First-principles data

Within r2SCAN+U+rVV10, Na2CrSnBr6 (P1) is found to have an electron effective mass m* of 4.80 mₑ.
Within r2SCAN meta-GGA, TaPt9Al2 (P4/mmm) is found to have a ħω_p of 2.89 eV, a root-mean-square Fermi velocity of 3.46 ×10⁵ m/s, a resistivity–mean free path product (ρλ) of 22.3 ×10⁻¹⁶ Ω m², an ω_p,min of 2.85 eV, a maximum Drude plasma frequency of 2.96 eV and a resistivity × MFP along the best axis of 22.1 ×10⁻¹⁶ Ω m².
Within HSE06 hybrid DFT, K2InMoF6 (Pmmn) is found to have a calculated electronic band gap of 3.5 eV.
Within r2SCAN+rVV10, TiV2Se6 (C2/m) is found to have an orbital-resolved DOS at E_F for Ti 3d (eV⁻¹ per Ti atom) of 0.25, an orbital-resolved DOS at E_F for V 3d (eV⁻¹ per V atom) of 0.58 and an orbital-resolved DOS at E_F for Se 4p (eV⁻¹ per Se atom) of 0.14.